Q: What does ωB97M-V/SMD//B3LYP-D4 with no outer waters give for [Cd(C₃H₄N₂)₂(H₂O)₄]²⁺ dissolved in water (octahedral, singlet, ligand bound by 2 ring N, protonated at ring N ×2; ligand, in any protonation state: pyrazole)?
A: The lowest Wiberg bond order from Cd to the ligand's ring N is 0.16, the highest Wiberg bond order from Cd to the ligand's ring N is 0.17, the lowest Wiberg bond order from Cd to water is 0.08 and the highest Wiberg bond order from Cd to water is 0.10.